Mo on Al's site in alpha-Al2O3 (R-3c) (charge 0, spin 3/2, about C3 symmetry) was studied in PBEsol on HSE06 geometries, where its net spin on all the Al atoms equals 0.08 electrons, its net spin on all the Mo atoms equals 2.27 electrons and its net spin on all the O atoms equals 0.65 electrons.
Within PBEsol on HSE06 geometries, a beryllium-for-aluminum substitution next to a lithium-for-aluminum substitution in aluminum nitride (AlN) (-1 charge state, S = 1, near-C1 symmetry) is found to have a net spin on all the Al atoms of 0.04 electrons, a net spin on all the Be atoms of 0.00 electrons, a net spin on all the Li atoms of 0.07 electrons and a net spin on all the N atoms of 1.89 electrons.